Compound & Space group & System & Functional & Remark & Anisotropic ¹⁹³Ir hyperfine constant b (A∥ = a + 2b) [MHz] \\
\hline
β-silicon nitride & P63/m & Ir at an interstitial site, charge +2, spin 1/2, about Ci symmetry, nucleus: Ir with 6 N at 2.26 to 2.54 Å, part of the defect and with the most spin & r2SCAN on HSE06 geometries & transition-metal guests' couplings missed their lab check; the orbital term is left out, and may be large; the isotropic part lacks core polarization; in a test radical the isotropic part was over 25% off the all-electron value & 13.6 \\
InGaZnO4 & P2/m & Ir on Ga's site, Ga and Zn ordered in rows, charge 0, spin 1, about Cs symmetry, nucleus: Ir with 5 O at 2.02 to 2.10 Å, part of the defect and with the most spin & HSE06 & transition-metal guests' couplings missed their lab check; the orbital term is left out, and may be large; the isotropic part lacks core polarization; in a test radical the isotropic part was over 25% off the all-electron value & -22.1 \\
3C-silicon carbide & F-43m & Ir-on-Si substitution, 3C polytype, charge 0, spin 1/2, about Cs symmetry, nucleus: Ir with 4 C at 1.99 to 2.00 Å, part of the defect and with the most spin & PBEsol on HSE06 geometries & transition-metal guests' couplings missed their lab check; probably depends on the cell's size; the orbital term is left out, and may be large; the isotropic part lacks core polarization & 7.70 \\
zinc-blende SiGe & F-43m & Ir-on-Si substitution, an ordered alloy, charge 0, spin 1/2, about C3v symmetry, nucleus: Ir with 4 Ge at 2.38 to 2.39 Å, part of the defect and with the most spin & PBEsol on HSE06 geometries & transition-metal guests' couplings missed their lab check; the orbital term is left out, and may be large; the isotropic part lacks core polarization & 13.4 \\
m-hafnium oxide & - & Ir-on-Hf substitution, charge +2, spin 3/2, about C1 symmetry, nucleus: Ir with 6 O at 1.86 to 2.01 Å, part of the defect and with the most spin & PBEsol on HSE06 geometries & transition-metal guests' couplings missed their lab check; the ground state is unsure; the orbital term is left out, and may be large; the isotropic part lacks core polarization & 1.40 \\